| Crystal | Space group | Case | Method | Remark | Result |
|---|---|---|---|---|---|
| α-ditantalum carbide | - | +3% (112̄0) biaxial strain | vdW-DF-C09 | - | density of states within about 0.2 eV of the Fermi energy 0.224 states/eV per atom |
| nickel oxide (Ni₃O) | P6₃22 | - | r²SCAN | - | density of states within about 0.2 eV of the Fermi energy 0.859 states/eV per atom; spin polarization ratio near the Fermi energy -85.15 %; highest spin moment of any atom 0.968 Bohr magnetons |
| Pt3AgZn2 | P4/mmm | - | MS2 | - | density of states within about 0.2 eV of the Fermi energy 0.293 states/eV per atom |
| Y₂AsBi | P4/mmm | - | GGA-PBEsol | - | density of states within about 0.2 eV of the Fermi energy 0.119 states/eV per atom; Voigt–Reuss–Hill shear modulus 42.49 GPa; isotropic Young's modulus in the Voigt–Reuss–Hill (VRH) scheme 105.9 GPa; elastic tensor component C11 123.2 GPa; elastic tensor component C12 65.39 GPa; elastic tensor component C13 19.33 GPa |
| strontium titanium oxide (Sr₂Ti₂O₅) | Pmmm | - | GGA-PBEsol | - | density of states within about 0.2 eV of the Fermi energy 0.350 states/eV per atom |
| Pd₂CuIn intermetallic | P4/mmm | -1% (110) biaxial strain | WC | - | density of states within about 0.2 eV of the Fermi energy 0.209 states/eV per atom; mean carrier speed at the Fermi energy 6.121 10⁵ m/s |
| Ir₂Cu₃Al₃ intermetallic | P3m1 | +1% (0001) biaxial strain | revTPSS | - | density of states within about 0.2 eV of the Fermi energy 0.318 states/eV per atom |
| BaEr2PdO5 | Immm | - | BEEF-vdW | doubtful: the cell isn't fully relaxed | density of states within about 0.2 eV of the Fermi energy 0.920 states/eV per atom; spin polarization ratio near the Fermi energy -88.28 %; highest spin moment of any atom 2.690 Bohr magnetons |
| ZrRuZn₅ intermetallic | P4/mmm | - | TM | - | density of states within about 0.2 eV of the Fermi energy 0.648 states/eV per atom |
| Cu₂In₃Au₂ intermetallic | C2/m | - | optB88-vdW | - | density of states within about 0.2 eV of the Fermi energy 0.327 states/eV per atom |
| CuPAsN | I2₁2₁2₁ | - | HSE | - | density of states within about 0.2 eV of the Fermi energy 0.020 states/eV per atom |
| Rh₂CoAl₄ intermetallic | P4/mmm | - | WC | - | density of states within about 0.2 eV of the Fermi energy 0.481 states/eV per atom |
| PdAuSn | F-43m | - | r²SCAN | - | density of states within about 0.2 eV of the Fermi energy 0.454 states/eV per atom; mean carrier speed at the Fermi energy 9.705 10⁵ m/s |
| tantalum silicide (TaSi) | Cmmm | - | optB88-vdW | - | density of states within about 0.2 eV of the Fermi energy 0.424 states/eV per atom; mean carrier speed at the Fermi energy 8.137 10⁵ m/s |
| zirconium niobium germanide (Zr₂Nb₂Ge₃) | C2/m | +2.25% (001) biaxial strain, out-of-plane dimension fixed | HISS+SOC | - | density of states within about 0.2 eV of the Fermi energy 0.324 states/eV per atom |
| samarium tin oxide (SmSnO) | P4/nmm | - | GGA-PBEsol | - | density of states within about 0.2 eV of the Fermi energy 3.038 states/eV per atom; spin polarization ratio near the Fermi energy 87.39 %; highest spin moment of any atom 5.099 Bohr magnetons |
| ScNi₆Bi intermetallic | P4/mmm | - | r²SCAN | - | density of states within about 0.2 eV of the Fermi energy 0.555 states/eV per atom |
| dicobalt carbide | Pnnm | - | v2-sregTM | - | density of states within about 0.2 eV of the Fermi energy 0.922 states/eV per atom |
| Zr2PtNi3In2 | P-4m2 | - | WC | - | density of states within about 0.2 eV of the Fermi energy 0.738 states/eV per atom |
| Hf2In2C | R-3m | +3% biaxial strain in the (0001) plane | HSE12s | - | density of states within about 0.2 eV of the Fermi energy 0.299 states/eV per atom |
| Ti4SiC2N3 | R3m | - | GGA-PBEsol | - | density of states within about 0.2 eV of the Fermi energy 0.361 states/eV per atom |
| Ta₅W₃ intermetallic | R32 | - | HSE | - | density of states within about 0.2 eV of the Fermi energy 0.688 states/eV per atom |
| NbW₆Mo intermetallic | P4/mmm | - | GGA-PBEsol | - | density of states within about 0.2 eV of the Fermi energy 0.391 states/eV per atom |
| TiCoGeSi | Pmn2₁ | - | GGA-PBEsol | - | density of states within about 0.2 eV of the Fermi energy 0.546 states/eV per atom |
| ordered Ta₀.₆₂₅Nb₀.₃₇₅ | P4/mmm | - | r²SCAN | - | density of states within about 0.2 eV of the Fermi energy 1.391 states/eV per atom |
| Ta₂Cd intermetallic | Fmmm | - | HSE | - | density of states within about 0.2 eV of the Fermi energy 0.400 states/eV per atom; mean carrier speed at the Fermi energy 6.815 10⁵ m/s |
| hafnium iron germanide (Hf₂FeGe) | Cmcm | - | r²SCAN | - | density of states within about 0.2 eV of the Fermi energy 0.450 states/eV per atom; spin polarization ratio near the Fermi energy -0.89 %; highest spin moment of any atom 1.490 Bohr magnetons |
| Ta₃Cr₂ intermetallic | I4/mmm | +1.2% (001) biaxial strain | r²SCAN | - | density of states within about 0.2 eV of the Fermi energy 1.143 states/eV per atom; total energy per atom referenced to zero strain 4.751 meV/atom; avg. in-plane stress (+ = tension) 4.187 GPa |
| Ti2SnSe6 | P-31m | at 0.5 GPa | HSE06+D3(BJ) | - | density of states within about 0.2 eV of the Fermi energy 0.052 states/eV per atom |
| NiAg₇ intermetallic | I4/mmm | - | HSE | - | density of states within about 0.2 eV of the Fermi energy 0.248 states/eV per atom |
| TiAu₄ intermetallic | I4/m | - | r²SCAN+rVV10+SOC | doubtful: the average over energy may be far from the value at the Fermi level itself, and can even change the other way | density of states within about 0.2 eV of the Fermi energy 0.611 states/eV per atom |
| Rh₅Ni₂ intermetallic | I4/mmm | at a pressure of 6 GPa | v2-sregTM | - | density of states within about 0.2 eV of the Fermi energy 1.423 states/eV per atom; spin polarization ratio near the Fermi energy -11.83 %; highest spin moment of any atom 0.460 Bohr magnetons |